Calculated properties

aqueous conversion of [TiO(C2F3O2)(OH)(H2O)3] (distorted octahedral, singlet, ligand bound by 1 carboxyl O) to [Ti(C2F3O2)(OH)3(H2O)2] (octahedral, singlet, ligand bound by 1 carboxyl O), balanced by liquid water; ligand, in any protonation state: trifluoroacetate by PBE0-D3(BJ)/SMD//B3LYP-D4 with no outer waters (remark: not checked against measurements) → Gibbs energy change under standard-state conditions at 25 °C -13.2 kJ mol⁻¹
H at the Ir/TaN coincidence phase boundary, (111) plane of Ir against the N-terminated (0001) plane of WC-type TaN, substituting for Ir on the interface plane, one solute atom per 1.02 nm², matched at 16:13 surface cells, rotated by 13.9°, TaN strained by 2.7% and 2.7% by DFT-r2SCAN (remark: not checked against measurements; an idealized interface, with no sites tried inside the TaN; the solute relaxes over 1 Å off that site) → impurity segregation energy, bulk Ir interstitial site as zero (negative = exothermic segregation) -0.88 eV
formation of neutral [Cu(C2H4NO2)(OH)(H2O)2] plus H2O and H⁺ from the [Cu(C2H4NO2)(H2O)4]⁺ cation in water, ligand, in any protonation state: glycinate by r2SCAN-D4/SMD//B3LYP-D4 with 12 explicit outer waters (remark: the same calculation in ωB97M-V/SMD missed its lab check; the method's mean absolute error on like measurements is 2.6 log units) → acid dissociation constant (pKa) at 25 °C 3.9
clean (100)-oriented TiN surface, reaction Hf(NMe2)4 → Hf(NMe2)3* + NMe2* (Hf(NMe2)4 = tetrakis(dimethylamido)hafnium), 1.16 nm² cell by RPBE//r2SCAN+rVV10 (remark: not checked against measurements) → reaction energy to the adsorbed products, relative to the separated reactants 1.29 eV
amorphous In-Ga-Zn-O (In:Ga:Zn = 3:1:2), Zn atom (bonded to 4 O; 2.98 Å from the defect) at an O vacancy holding one H (charge +1; as H on metal; the missing O was bonded to 1 In, 1 Ga and 2 Zn; nearest metals Ga at 1.7 Å, In at 2.2 Å, Zn at 2.9 Å, Zn at 3.0 Å and Zn at 3.0 Å) by LAK on r2SCAN geometries (remark: such values missed their lab check; a learned potential made the glass; includes a lasting rearrangement of the glass) → ⁶⁷Zn C_Q -19.0 MHz
one Ga atom on free-standing monolayer 1T-SnS2 with one S vacancy in the upper face, where it lands from above, in a periodic sheet of 47 atoms by r2SCAN+rVV10 → highest occupied molecular orbital (HOMO) energy with respect to the vacuum on the atom's side of the sheet -5.59 eV, LUMO energy relative to the vacuum level on the atom's side -5.18 eV
amorphous In-Ga-Zn oxide (In:Ga:Zn = 1:3:2), Ga atom (neighbours O at 1.82, 1.86 and 1.93 Å; H at 1.55 Å; nearest metal Ga at 3.20 Å; 1.55 Å from the defect) at an O vacancy holding one H (charge -1; as H on metal; the missing O was bonded to 2 Ga and 1 Zn; nearest metals Zn at 1.2 Å, Ga at 1.8 Å, Ga at 2.2 Å, Zn at 3.1 Å and Zn at 3.6 Å) by HSE06 on r2SCAN geometries (remark: such values missed their lab check; a learned potential made the glass; metals trap two of the electrons, and in HSE06 such forms are almost never as stable as charge +1; includes a lasting rearrangement of the glass; the sign means little, as η is near 1) → ⁷¹Ga quadrupolar coupling constant C_Q -29.5 MHz, EFG tensor asymmetry 0.90
hexagonal Re (P63/mmc), growth-type intrinsic stacking fault (I1) on (0001), under 2% tensile biaxial strain in the plane by PBEsol on r2SCAN geometries (remark: not checked against measurements) → fault energy per unit area 54.1 mJ/m²
gaseous AlMe2I⁺, doublet, cation of: iododimethylaluminium by ωB97X-D3(BJ) → vibrational zero-point energy 1.966 eV
an O vacancy in amorphous InGaZnO4 (cooled at 3 K/ps), 168-atom sample no. 2 by HISS + transition-state theory with r2SCAN prefactors (remark: a learned potential made the glass; not checked against measurements; corrected for the glass's own relaxation) → base-10 logarithm of the defect diffusivity in cm²/s at 100 °C, Fermi energy at the conduction band edge, with trapping at charge 0 -24.4, base-10 logarithm of the defect diffusivity in cm²/s at 200 °C, Fermi energy at the conduction band edge, with trapping at charge 0 -19.0, base-10 logarithm of the defect diffusivity in cm²/s at 300 °C, Fermi energy at the conduction band edge, with trapping at charge 0 -15.5, base-10 logarithm of the defect diffusivity in cm²/s at 400 °C, Fermi energy at the conduction band edge, with trapping at charge 0 -13.1
gas-phase electron-impact dissociative ionization HfCl4(OH2) + e⁻ → H2O⁺ + HfCl4 + 2e⁻ by B2GP-PLYP-D3(BJ)//ωB97X-D3(BJ) (remark: not checked against measurements) → thermodynamic energy threshold E_thr at 0 K 13.12 eV
α-cristobalite SiO2(101) slab with single (Q3) silanols at a coverage of 4.9 nm⁻², Si atom (in a molecule with no bond to the surface; bonded to 2 H and 2 N) of intact adsorbed SiH2(NEt2)2, coverage 0.61 per nm² by r2SCAN+rVV10 → silicon–hydrogen bond length 1.48 Å, silicon–nitrogen bond length 1.74 Å, Δz above the uppermost heavy atom of the adsorbate-free surface 1.3 Å